At the DFT-LDA level, CoNiCu [P4/nmm, #129] (remark: doubtful: it includes the strain energy of another functional's geometry) shows an E_f of 0.0 eV/atom.